With a mean-field microkinetic model on RPBE//rev-vdW-DF2 (worse than guessing on published processes), we obtain for thermally driven ALD of Rh on Rh(111) with rhodium 2,4-pentanedionate, Rh(C5H7O2)3, followed by Zn(C2H5)2 (doses: 10 Pa for 2 s then 100 Pa for 10 s, with 5 s purges, acac: acetylacetonate) (remark: this model missed its lab check; the model has no sink for the precursor's carbon, so any that stays limits growth; saturation is unsure, as dense layers rebuild the surface; no growth of Rh, with solid C favoured; that may be false, as this functional puts deposition too far uphill) a net GPC (Rh, 100 °C) of 0.00 atoms/nm², a net GPC (Rh, 200 °C) of 0.00 atoms/nm², a net GPC (Rh, 300 °C) of 0.00 atoms/nm² and a net GPC (Rh, 400 °C) of 0.00 atoms/nm².